DFT results

Q: What does r2SCAN + spin-orbit coupling give for p-type carriers in α-PbO$_{2}$ (remark: The undoped crystal's own electrons and holes change the coefficient by 10 μV/K or more up to 10²¹ per cm³ at 300 K, up to 10²¹ at 600 K and up to 10²¹ at 900 K, and the second set's often at heavier doping and lower temperature too. Those values, of which some even have their sign reversed, hang on the overlap, and on giving electrons and holes the same relaxation time. r2SCAN can close a real gap)?
A: The Seebeck coefficient at 600 K (doping 1e+18 per cm³) is -59 μV/K, the Seebeck coefficient at 600 K (doping 1e+19 per cm³) is -58 μV/K, the Seebeck coefficient at 600 K (doping 1e+20 per cm³) is -44 μV/K and the Seebeck coefficient at 600 K (doping 1e+21 per cm³) is 112 μV/K.

Q: What does r2SCAN + spin-orbit coupling give for holes in Ba2InTaO6 (Fm-3m)?
A: The Seebeck coefficient at 600 K (doping 1e+18 per cm³) is 827 μV/K, the Seebeck coefficient at 600 K (doping 1e+19 per cm³) is 628 μV/K, the Seebeck coefficient at 600 K (doping 1e+20 per cm³) is 430 μV/K and the Seebeck coefficient at 600 K (doping 1e+21 per cm³) is 235 μV/K.

Q: What does HSE06 + spin-orbit coupling give for p-type carriers in Nb1 O6 Sc1 Sr2 (P2$_{1}$/c)?
A: The Seebeck coefficient at 600 K (doping 1e+18 per cm³) is 850 μV/K, the Seebeck coefficient at 600 K (doping 1e+19 per cm³) is 652 μV/K, the Seebeck coefficient at 600 K (doping 1e+20 per cm³) is 454 μV/K and the Seebeck coefficient at 600 K (doping 1e+21 per cm³) is 256 μV/K.

Task: estimate the r2SCAN + spin-orbit coupling result for p-type carriers in Ag1 O4 Pd1 Rh1 (Imma) (remark: The undoped crystal's own electrons and holes change the coefficient by 10 μV/K or more up to 10¹⁸ per cm³ at 300 K, up to 10²⁰ at 600 K and up to 10²¹ at 900 K, and the second set's often at heavier doping and lower temperature too. Those values, of which some even have their sign reversed, hang on the gap, and on giving electrons and holes the same relaxation time. r2SCAN usually makes a gap too narrow. HSE06 gives these bands a gap of 1.21 eV).
Answer: Seebeck coefficient at 600 K (doping 1e+18 per cm³) -168 μV/K, Seebeck coefficient at 600 K (doping 1e+19 per cm³) -99 μV/K, Seebeck coefficient at 600 K (doping 1e+20 per cm³) 285 μV/K and Seebeck coefficient at 600 K (doping 1e+21 per cm³) 188 μV/K

Task: estimate the HSE06 + spin-orbit coupling result for conduction electrons in Ba1 Pd1 S2 (Cmcm).
Answer: Seebeck coefficient at 600 K (doping 1e+18 per cm³) -525 μV/K, Seebeck coefficient at 600 K (doping 1e+19 per cm³) -331 μV/K, Seebeck coefficient at 600 K (doping 1e+20 per cm³) -173 μV/K and Seebeck coefficient at 600 K (doping 1e+21 per cm³) -105 μV/K

Q: What does HSE06 + spin-orbit coupling give for p-type carriers in Mg8 N6 Zn1 (P6$_{3}$/mcm)?
A: The Seebeck coefficient at 600 K (doping 1e+18 per cm³) is 752 μV/K, the Seebeck coefficient at 600 K (doping 1e+19 per cm³) is 553 μV/K, the Seebeck coefficient at 600 K (doping 1e+20 per cm³) is 355 μV/K and the Seebeck coefficient at 600 K (doping 1e+21 per cm³) is 157 μV/K.

Task: estimate the HSE06 + spin-orbit coupling result for holes in Na2Mg2RuH8 (Pbam).
Answer: Seebeck coefficient at 600 K (doping 1e+18 per cm³) 744 μV/K, Seebeck coefficient at 600 K (doping 1e+19 per cm³) 545 μV/K, Seebeck coefficient at 600 K (doping 1e+20 per cm³) 347 μV/K and Seebeck coefficient at 600 K (doping 1e+21 per cm³) 152 μV/K

Q: What does r2SCAN + spin-orbit coupling give for conduction electrons in CuAu-ordered In$_{0.5}$Ga$_{0.5}$P?
A: The Seebeck coefficient at 600 K (doping 1e+18 per cm³) is -376 μV/K, the Seebeck coefficient at 600 K (doping 1e+19 per cm³) is -216 μV/K and the Seebeck coefficient at 600 K (doping 1e+20 per cm³) is -117 μV/K.

Task: estimate the HSE06 + spin-orbit coupling result for electrons in C8H4N4O2Pb (C2221) (remark: The electrons are so heavy that they may hop rather than move in bands, which the calculation assumes).
Answer: Seebeck coefficient at 600 K (doping 1e+18 per cm³) -758 μV/K, Seebeck coefficient at 600 K (doping 1e+19 per cm³) -560 μV/K, Seebeck coefficient at 600 K (doping 1e+20 per cm³) -361 μV/K and Seebeck coefficient at 600 K (doping 1e+21 per cm³) -160 μV/K

Q: What does HSE06 + spin-orbit coupling give for p-type carriers in O4 Pb1 U1 (Pbcm)?
A: The Seebeck coefficient at 600 K (doping 1e+18 per cm³) is 572 μV/K, the Seebeck coefficient at 600 K (doping 1e+19 per cm³) is 375 μV/K, the Seebeck coefficient at 600 K (doping 1e+20 per cm³) is 187 μV/K and the Seebeck coefficient at 600 K (doping 1e+21 per cm³) is 51 μV/K.

Q: What does HSE06 + spin-orbit coupling give for p-type carriers in P1 Pb1 Rb1 S4 (P2$_{1}$2$_{1}$2$_{1}$)?
A: The Seebeck coefficient at 600 K (doping 1e+18 per cm³) is 754 μV/K, the Seebeck coefficient at 600 K (doping 1e+19 per cm³) is 556 μV/K, the Seebeck coefficient at 600 K (doping 1e+20 per cm³) is 358 μV/K and the Seebeck coefficient at 600 K (doping 1e+21 per cm³) is 160 μV/K.

Task: estimate the HSE06 + spin-orbit coupling result for p-type carriers in Ba2 Bi2 O2 Se3 (C2/m).
Answer: Seebeck coefficient at 600 K (doping 1e+18 per cm³) 597 μV/K, Seebeck coefficient at 600 K (doping 1e+19 per cm³) 400 μV/K, Seebeck coefficient at 600 K (doping 1e+20 per cm³) 216 μV/K and Seebeck coefficient at 600 K (doping 1e+21 per cm³) 76 μV/K

Q: What does HSE06 + spin-orbit coupling give for holes in MgPdF6 (P-31c) (remark: The holes are so heavy that they may hop rather than move in bands, which the calculation assumes)?
A: The Seebeck coefficient at 600 K (doping 1e+18 per cm³) is 829 μV/K, the Seebeck coefficient at 600 K (doping 1e+19 per cm³) is 630 μV/K, the Seebeck coefficient at 600 K (doping 1e+20 per cm³) is 432 μV/K and the Seebeck coefficient at 600 K (doping 1e+21 per cm³) is 232 μV/K.

Task: estimate the HSE06 + spin-orbit coupling result for conduction electrons in defect chalcopyrite ZnGa$_{2}$S$_{4}$.
Answer: Seebeck coefficient at 600 K (doping 1e+18 per cm³) -405 μV/K, Seebeck coefficient at 600 K (doping 1e+19 per cm³) -215 μV/K and Seebeck coefficient at 600 K (doping 1e+20 per cm³) -76 μV/K

Q: What does r2SCAN + spin-orbit coupling give for conduction electrons in Ba3 S2 Se1 (Immm)?
A: The Seebeck coefficient at 600 K (doping 1e+18 per cm³) is -591 μV/K, the Seebeck coefficient at 600 K (doping 1e+19 per cm³) is -393 μV/K, the Seebeck coefficient at 600 K (doping 1e+20 per cm³) is -203 μV/K and the Seebeck coefficient at 600 K (doping 1e+21 per cm³) is -64 μV/K.

Task: estimate the r2SCAN + spin-orbit coupling result for conduction electrons in F4 K2 Mg1 (I4/mmm).
Answer: Seebeck coefficient at 600 K (doping 1e+18 per cm³) -512 μV/K, Seebeck coefficient at 600 K (doping 1e+19 per cm³) -315 μV/K and Seebeck coefficient at 600 K (doping 1e+20 per cm³) -137 μV/K